Calculated properties

At the r²SCAN level, Na2CdZn3AlGaSe8 (P1) shows a theoretical minimum vertical band gap of 2.037 eV.
According to AM05, Sr2SnO4 (P21/m) has a cell volume per atom of 18.0 Å³ per atom.